Calculated properties

| Compound | Symmetry | System | Method | Remark | Result |
|---|---|---|---|---|---|
| interstitial hydrogen in amorphous indium gallium oxide (In:Ga = 1:5) | - | q = +1, hydroxyl site: O coordinated by Ga (1.93 Å), Ga (2.03 Å), In (2.46 Å), next O 1.76 Å away from H | r2SCAN | a learned potential made the glass; this method's wavenumbers just missed their lab check | harmonic O-H stretch wavenumber 3099 cm-1; O-H bond length 0.997 Å; Bader charge of H 0.62 e |
| N solute at the Σ17 (530)[001] symmetrical tilt GB in bcc Mo | - | solute coverage of one atom per 0.87 nm² | r2SCAN | only its sign was checked against measurements | Rice-Wang change in the work of separation per solute atom (negative if embrittling) (solute at its most stable site on either fracture surface) -0.81 eV; change in the work of separation per area (solute at its most stable site on either fracture surface) -0.15 J/m² |
| cleavage of Ti(C₂H₅)I₃* into TiI₃* and C₂H₅* on γ-TiAl(110) terminated by Al | - | - | optB88-vdW//rev-vdW-DF2 | this method puts whole depositions too far uphill | reaction energy (each species adsorbed separately) 0.11 eV |
| amorphous InGaZnO₄ quenched at 270 K/ps | - | Ga atom (bonded to 4 O; 3.08 Å from the defect) at interstitial H (charge -1; as H on metal; nearest metals Ga at 1.7 Å, Zn at 1.8 Å, Zn at 2.6 Å, In at 3.0 Å and Ga at 3.1 Å) | LAK on r2SCAN geometries | such values missed their lab check; a learned potential made the glass; usually not the lowest form at this charge | quadrupole coupling C_Q of ⁷¹Ga 14.7 MHz |
| Ta adatom on Ta₂Si(211) (CuAl₂-type, Si-terminated) | - | ideal, unreconstructed surface | RPBE + transition-state theory with r2SCAN vibrations | the same calculation in r2SCAN missed its lab check on pure metals' adatoms; its lowest form is Ta on Si's site plus Si adatom; another, rearranged cut of this plane is lower; this ideal face wouldn't be stable in equilibrium | log10 of the defect's own diffusion coefficient in cm²/s at 300 °C (along [-111]) -13.6; log10 of the surface mass-transport diffusivity δD in cm³/s at 100 °C (along [-111], stoichiometric crystal) -41.8; log10 of the surface mass-transport diffusivity δD in cm³/s at 300 °C (along [-111], stoichiometric crystal) -30.9; log10 of the surface mass-transport diffusivity δD in cm³/s at 400 °C (along [-111], stoichiometric crystal) -27.9 |
| cubic Pb₃Y | Pm-3m | r2SCAN-relaxed structure | LAK + Boltzmann transport with a constant mean free path | the same calculation in r2SCAN missed its lab check | ordinary weak-field Hall coefficient at 295 K (negative if electron-like) 1.63 ×10⁻¹⁰ m³/C |
| amorphous HfO2 with 6.7 F per nm² | - | ligand transfer F* + AlH(CH3)2 → H* + AlF(CH3)2, which hands H to a top Hf atom (originally bonded to 5 F and 1 O), 1.19 nm² cell | r2SCAN+rVV10 | this method missed its lab check on barriers; a higher saddle may lie on the way; a lower path may exist; one patch of a glass that a learned potential made; the barrier may be largely the molecule's release from another site; the surface is metastable, as it has a lower form | activation barrier (from the adsorbed state) 1.15 eV; transition-state energy (relative to the separated reactants) -0.86 eV; reverse barrier (from the adsorbed products) 0.63 eV; overall barrier (largest rise from any state to a later one, desorption included) 2.26 eV |
| La_Si substitution in the Mo(110)/amorphous SiO₂/Mo(110) sandwich containing 1.8 extra O per nm² | - | 8.7 angstrom from the electrode's outer atomic plane at interface no. 1, inside non-crystalline SiO₂, bonding partners 4 O, 8.9×10¹³ per square centimetre | r2SCAN | one site in one model | charge state at the electrode's Fermi level -1 e; number of Bader electrons that the electrode gains from the defect -0.47; Bader charge of the La atom 2.19 e; length of the La atom's shortest bond, to O 2.18 Å |
| O vacancy in a stack of orthorhombic Hf0.5Zr0.5O2 between W(001) electrodes with 6.0 more O per nm² | - | 2.1 Å from the outermost electrode layer at interface 1, site with 1 W + 2 Zr nearest neighbours, areal density 7.5×10¹³ cm⁻² | r2SCAN | one site in one model; not checked against measurements | formation energy at the electrode's Fermi level (against O2 molecules) 4.72 eV; scavenging energy to move this site's O into the electrode (negative if favourable) (between the electrode's inner atoms) 4.61 eV; energy to move this site's O to the nearer interface (negative if favourable) 0.54 eV |
| SiH* → H* + Si* on Cu(111) | - | - | rev-vdW-DF2 | this method missed its lab check | activation barrier from the adsorbed reactant 0.45 eV |
| In-Ga-Zn oxide (amorphous, 4:2:3 metal atomic ratio) | - | O atom (bonded to 4 In; 3.23 Å from the defect) at an O vacancy (charge +2; the missing O was bonded to 2 In, 1 Ga and 1 Zn; nearest metals Zn at 2.0 Å, In at 2.3 Å, In at 2.4 Å, Ga at 2.5 Å and Ga at 2.7 Å) | r2SCAN | such values missed their lab check; a learned potential made the glass | quadrupole coupling C_Q of ¹⁷O 3.56 MHz; field-gradient asymmetry η 0.35 |
| bare Ru(0001) | - | Cl atom (bonded to Mo, and to Ru of the surface; one of 2 alike) of intact adsorbed MoCl5, coverage 0.99 per nm² | RPBE ΔSCF on r2SCAN+rVV10 geometries | not checked against measurements | core-level Cl 2p3/2 binding-energy shift (relative to Cl bonded to H in gaseous HCl, after adding the adsorbate-free surface's work function) -3.83 eV |
| amorphous In-Ga-Zn oxide (In:Ga:Zn = 2:3:1) | - | O atom (bonded to 2 In and 1 Ga; 2.95 Å from the defect) at an O vacancy (charge 0; the missing O was bonded to 1 In, 1 Ga and 1 Zn; nearest metals Ga at 1.4 Å, Zn at 2.0 Å, In at 2.0 Å, In at 3.3 Å and Zn at 3.4 Å) | LAK on r2SCAN geometries | such values missed their lab check; a learned potential made the glass | quadrupole coupling C_Q of ¹⁷O 3.78 MHz |
| free pair of neutral barium and tantalum atoms | - | positive sign corresponds to δ+ on Ta, lowest electronic state obtained | scalar-relativistic r2SCAN | - | dipole moment (0.9 Å apart) -5.82 D; dipole moment (1 Å apart) -4.71 D; dipole moment (1.1 Å apart) -3.36 D; dipole moment (1.2 Å apart) -1.55 D; dipole moment (1.3 Å apart) -0.87 D; dipole moment (1.4 Å apart) -1.11 D |
| formation of the [Cu(C₂H₄NO₂)(OH)]⁻ anion by H⁺ release from aqueous [Cu(C₂H₄NO₂)(H₂O)] | - | ligand, in any protonation state: glycinate | LC-ωPBE-D3(BJ)/SMD//B3LYP-D4 with no outer waters and a literature proton hydration energy | the same calculation in ωB97M-V/SMD missed its lab check; the method's mean absolute error on like measurements is 4.1 log units | pKa at 25 °C 12.2 |
| β-ZrF₄(100) with one added ZrF₄ unit | - | reaction ZrCl* + 3 F* → ZrF3Cl(g) at the added Zr atom (originally bonded to 6 F), surface area of 1.54 nm² per cell | RPBE//r2SCAN+rVV10 | not checked against measurements | desorption energy of the etch product -0.33 eV |
| gas-phase dissociation AlCl(NHtBu) → AlCl + NHtBu | - | - | ωB97M-V//ωB97X-D3(BJ) | not checked against measurements | bond dissociation energy at 0 K 2.03 eV |
| wurtzite-type AlN with gallium substituted on 4.17% and lanthanum on 4.17% of the cation sites | - | fully relaxed, single Al₄₄Ga₂La₂N₄₈ SQS | LDA | the same calculation in r2SCAN+rVV10 missed its lab check | electromechanical coupling kt² 7.5 % |
| thermal ALD of Ni2Si on Ni-terminated δ-Ni2Si(100) (axes b < a < c) from Ni(tmeda)Cl2, then Si3H8 | - | doses: 10 Pa for 2 s then 100 Pa for 10 s, with 5 s purges, tmeda: tetramethylethylenediamine | a mean-field microkinetic model on r2SCAN+rVV10//rev-vdW-DF2 (worse than guessing on published processes) | this model missed its lab check; growth from the precursor alone may be false; the model has no sink for the precursor's carbon, so any that stays limits growth; some by-products' volatility is assumed; the precursor may be bound too weakly, as this method favours another spin; saturation is unsure, as dense layers rebuild the surface; self-limited growth, off the film's composition; the amount may depend on the film's assumed reach | net Ni growth per cycle (100 °C) 16 atoms/nm²; net Si growth per cycle (100 °C) 33 atoms/nm²; net Ni growth per cycle (200 °C) 24 atoms/nm²; net Si growth per cycle (200 °C) 47 atoms/nm² |
| gas-phase electron-impact dissociative ionization ZrH₂Cl₂ + e⁻ → Cl⁺ + ZrH₂Cl + 2e⁻ | - | - | ωB97M-V//ωB97X-D3(BJ) | not checked against measurements; a structure keeps a stray imaginary mode | thermochemical threshold energy at 0 K 18.18 eV |
| rutile TiO2 | - | (001) film clamped to the lattice of RuO2, space group P42/mnm, the ideal rutile cell's axes a ≤ b | LDA | not checked against measurements | lattice constant a 4.430 Å; lattice constant b 4.430 Å; lattice constant c 2.977 Å; volume per formula unit 29.21 Å³ |
| V_O + 2 H near the a-HfO₂/a-In₂O₃ interface | - | 5.4 Å from interface 1 on the amorphous HfO₂ side | r2SCAN | one site in one model; not checked against measurements | binding energy (positive if bound) relative to 2 free H atoms (charge 0 before and after) 5.99 eV |
| tetragonal calcium nickel nitride (CaNiN) | P4₂/mmc | - | TASK | not checked against measurements | ballistic conductance per area (across the (001) plane) 0.0594 ×10¹⁵ S/m²; ballistic conductance per area (across the (100) plane) 0.605 ×10¹⁵ S/m²; ballistic conductance per area (across the (110) plane) 0.748 ×10¹⁵ S/m²; ballistic conductance per area (across the (101) plane) 0.542 ×10¹⁵ S/m²; ballistic conductance per area (across the (111) plane) 0.706 ×10¹⁵ S/m²; ballistic conductance per area (mean over all planes) 0.543 ×10¹⁵ S/m² |
| α-Al2O3 | R-3c | Se on O's site, net spin 1 μB at charge +5 and 0 μB at charge +4 | DD-r2SCAN | it has rearranged away from the named sites; an unsure charge correction; such values missed their lab check | vertical emission energy if radiative (electron capture at charge +5) 6.70 eV; vertical photoionization energy (electron release from charge +4) 9.48 eV; vertical emission energy if radiative (hole capture at charge +4) 0.67 eV; vertical photoionization energy (hole release from charge +5) 3.45 eV |